Computed values

gas-phase reaction LaMe3 → LaMe2 + Me by CCSD(T)//PBE0-D3(BJ) (remark: not checked against measurements) => bond dissociation enthalpy (BDE) at 298 K 256.0 kJ/mol
diamond cubic silicon in #227, Ca<sub>i</sub>, total magnetic moment 1 μB for q = +1 and 2 μB for q = 0 by r2SCAN (remark: the spin is unsure; such values missed their lab check) => structural relaxation energy of the q = +1 state from the atomic positions of the q = 0 state 0.01 eV, structural relaxation energy of the q = 0 state from the atomic positions of the q = +1 state 0.01 eV